Calculated properties

We ran ωB97M-V//ωB97X-D3(BJ) on the gas-phase ion-pair formation e⁻ + SiMe2(NMe2) → SiMe2⁻ + NMe2⁺ (rearranged) + e⁻ (remark: not checked against measurements) and found that its thermochemical reaction threshold ΔE(0 K) is 8.20 eV.
We ran PBEsol on HSE06 geometries on an O vacancy (charge +2; 1.6 Å into the amorphous HfO2 from the SiO2/HfO2 interface nearest the channel's upper face; nearest its centre are O at 1.1 Å, O at 1.5 Å and Hf at 2.0 Å) in a stack of HfO2/SiO2 on Si(001) (remark: atoms' shifts narrowly missed their lab check; one small model of the interface; includes a wider rearrangement of the stack; atoms move off their sites; the defect has rebonded away from its first site) and found that its mean initial-state O 1s core-electron binding energy shift (ΔCEBE) induced by the defect on 2 atoms lying 2.9 Å from its centre is 0.39 eV, its defect-induced Si 2p core-level binding-energy shift without final-state effects, for an individual atom 2.9 Å from the defect centre is 0.39 eV, its defect-induced O 1s core-level binding-energy shift without final-state effects, for an individual atom 3.0 Å from the defect centre is -0.16 eV, its initial-state O 1s core-level shift (CLS) in binding energy due to the defect for a single atom at 3.1 Å from its centre (lower in value of 2 inequivalent sites there) is 0.20 eV, its defect-induced O 1s XPS binding energy shift in the initial-state approximation for the one atom of the higher-valued of 2 types located 3.1 Å from the center of the defect is 0.31 eV and its initial-state contribution to the defect-induced O 1s binding-energy shift ΔEB of an individual atom 3.4 Å from the defect center (algebraically 3rd highest of 3 distinct shifts at that distance) is -0.05 eV.
We ran hybrid DFT (HSE06) on the N–vacancy complex (NO–VIn) in bixbyite indium(III) oxide in Ia-3 (on the In site with 6 O neighbours at a mean 2.19 Å, net spin 1 μB at charge +1 and 2 μB at charge 0, in a metastable form at charge +1) (remark: one charge is never the lowest (negative U)) and found that its (+/0) donor level above the valence band is 1.84 eV and its (+/0) donor level below the conduction band is 0.77 eV.
When an O atom (bonded to 1 In and 2 Ga; 3.50 Å from the defect) at an O vacancy (charge +2; the missing O was bonded to 1 In and 2 Ga; nearest metals Ga at 2.4 Å, Ga at 2.6 Å, In at 2.6 Å, In at 3.0 Å and Ga at 3.1 Å) in amorphous In-Ga oxide (In:Ga = 1:5) is calculated with LAK on r2SCAN geometries (remark: such values missed their lab check; a learned potential made the glass; includes a lasting rearrangement of the glass), the ¹⁷O C_Q is 5.24 MHz.
When HCl(ads) → Cl(ads) + H(ads) on Al/Co-terminated CoAl(110) with a preadsorbed Cl coverage of 7.7 nm⁻² (0.91 nm² cell) is calculated with RPBE//rev-vdW-DF2 (remark: not checked against measurements), the reaction energy with each species adsorbed separately is -0.70 eV.
When the Lu–Lu complex (LuHf–LuHf) in monoclinic hafnia (net spin 1 μB at charge -1 and 0 μB at charge -2, in a metastable form at charge -2) is calculated with hybrid DFT (HSE06) (remark: one charge is never the lowest (negative U); the pair isn't bound at some charges; such values missed their lab check), the ħω_eff, charge state q = -1, along the -1/-2 configuration coordinate is 25 meV, the relaxation energy in charge state -2, from the equilibrium geometry of charge state -1 is 1.26 eV, the Huang–Rhys factor in charge state -2, starting from the geometry of charge state -1 is 39, the ħω_eff, charge state q = -2, along the -1/-2 configuration coordinate is 28 meV and the photoluminescence linewidth at 0 K for recombination of a conduction-band electron with the defect in charge state -1 is 0.53 eV.
We ran HSE06 on r2SCAN geometries on heavily antimony-doped InAs (F-43m, 1.1×10²¹ dopant atoms/cm³ on 6.25% of the arsenic sites) (periodic array of neutral dopants, at the undoped r2SCAN+rVV10 lattice, no spin-orbit coupling) (remark: not checked against measurements) and found that its doped-to-undoped conduction band velocity ratio at the filling level for one electron per dopant, corrected for supercell band folding is 1, its conduction-band spectral weight after unfolding, at the energy one electron per impurity atom would reach is 96 %, its Sb-projected weight of the conduction band at the EF expected for one electron per dopant is 2.7 % and its projection of the pristine host conduction band onto the atom the dopant replaces, at the Fermi energy assuming one electron per dopant is 3.0 %.
We ran optB88-vdW//rev-vdW-DF2 on O loss from MoO2(acac)2* to give MoO(acac)2*, with O left adsorbed, on Mo(110) already covered by 11.4 adsorbed Si per nm² (1.75 nm² cell, acac: acetylacetonate) (remark: the same calculation in rev-vdW-DF2 missed its lab check on clean surfaces' barriers; the surface itself rearranges; only an estimate, as no saddle converged; it binds differently on the clean surface) and found that its transition-state energy relative to that on the clean surface, both referenced to the gas phase is 3.69 eV.
We ran PBEsol on HSE06 geometries on the Ti–O complex (Ti_{Zr}–O_{i}) in m-zirconium dioxide (charge +1, spin 1/2, about C1 symmetry, nucleus: O with 2 Zr at 2.06 to 2.08 Å and 1 Ti at 2.10 Å, 3.2 Å from the atom with the most spin) (remark: the sign means little, as η is near 1) and found that its ¹⁷O nuclear quadrupole coupling e²Qq/h is -1.55 MHz.
We ran a collision-limit estimate on r2SCAN-D4//PBE0-D3(BJ) on the gas-phase reaction [GaH2(NMe2)]2 → 2 GaH2(NMe2) (remark: not checked against measurements) and found that its log10 k∞ (s⁻¹), upper bound, 200 °C is -0.7 and its log10 k∞ (s⁻¹), upper bound, 300 °C is 2.8.
We ran LC-ωPBE-D3(BJ)/SMD//B3LYP-D4 on Si-O bond breaking by acid hydrolysis (H3O⁺, aqueous) in the Si(OH)F2-OSiH3 cluster model of SiO2 (6 further explicit waters, etchant at 1 mol/L, associative path) (remark: this method missed its lab check; in ωB97M-V/SMD it lies below a neighboring minimum, so is no barrier from that side; probably too high, as the hydronium must stay beside the bond) and found that its fourth transition-state free energy with respect to infinitely separated reactants (silicon–oxygen bond cleavage, 25 °C) is 61.6 kJ/mol.
When cubic BN (F-43m) with Sn/(Sn+B) = 3.12% (2.7×10²¹ cm⁻³) (periodic array of neutral dopants, at the undoped r2SCAN lattice, no spin-orbit coupling) is calculated with DFT (r2SCAN) (remark: the same calculation in HSE06 missed its lab check), the Fermi level position above the VBM is 5.486 eV, the electron Drude effective mass is 0.484 m_0 and the ħω_p is 2.75 eV.
When Ca on Al's site next to Hf on Al's site in alpha-Al2O3 in R-3c (charge 0, atom: Hf with 6 O at 2.01 to 2.06 Å, part of the defect) is calculated with DFT (r2SCAN), the ground-state partial charge on hafnium from Bader analysis is 2.60 e.
When Ga_Ti substitutional defect in amorphous TiB2 (mean over sites) is calculated with PBEsol on r2SCAN geometries (remark: not checked against measurements; a learned potential made the glass; some hops differ from the host atom's; sites were chosen for an easy hop of the host's atom), the binding energy of the solute–V_Ti pair at neighbouring sites (positive = bound) is 0.22 eV.
When gaseous PbOF (name: fluorooxolead) is calculated with G0W0@ωB97X-D3(BJ)//ωB97X-D3(BJ) (remark: not checked against measurements), the EB of occupied level 7 (numbered from the HOMO, degenerate levels grouped) is 13.3 eV, the EB of occupied level 8 (numbered from the HOMO, degenerate levels grouped) is 13.9 eV, the EB of occupied level 9 (numbered from the HOMO, degenerate levels grouped) is 17.0 eV, the EB of occupied level 10 (numbered from the HOMO, degenerate levels grouped) is 26.9 eV, the EB of occupied level 11 (numbered from the HOMO, degenerate levels grouped) is 29.2 eV and the EB of occupied level 12 (numbered from the HOMO, degenerate levels grouped) is 34.1 eV.
We ran r2SCAN-D4/SMD//B3LYP-D4 with 12 explicit outer waters on the formation of [Cr(CH3N5)2(OH)2(H2O)2]⁺ from [Cr(CH3N5)(OH)(H2O)4]²⁺ and CH2N5⁻ with release of H2O in aqueous solution (ligand, in any protonation state: 5-aminotetrazolate) (remark: the same calculation in ωB97M-V/SMD missed its lab check; the method's mean absolute error on like measurements is 2.9 log units) and found that its log stability constant (log₁₀ K) at 25 °C is 6.2.